Computed values

Task: estimate the r2SCAN result for Ru$_2$TaSi (space group I4/mmm).
Answer: reflectance (450 nm) 54 %, reflectance (550 nm) 50 %, reflectance (633 nm) 47 % and reflectance (650 nm) 47 %

Task: estimate the r2SCAN result for Rh$_4$PdZn$_5$ (space group P4/mmm).
Answer: reflectance (450 nm) 52 %, reflectance (550 nm) 51 %, reflectance (633 nm) 50 % and reflectance (650 nm) 51 %

Task: estimate the r2SCAN result for Y2Al3Ge2 (space group C2/m).
Answer: reflectance (450 nm) 60 %, reflectance (550 nm) 57 %, reflectance (633 nm) 57 % and reflectance (650 nm) 57 %

Task: estimate the r2SCAN result for CaCu (space group Cmcm).
Answer: reflectance (450 nm) 56 %, reflectance (550 nm) 71 %, reflectance (633 nm) 64 % and reflectance (650 nm) 63 %